Within DFT-r2SCAN, ordered AgAl0.25Ga0.75Te2 (Cm, monoclinic) is found to have a mean separation ⟨d⟩ between aluminum and its 4 closest neighbors of 2.665 Å and a mean separation ⟨d⟩ between gallium and its 4 closest neighbors of 2.682 Å.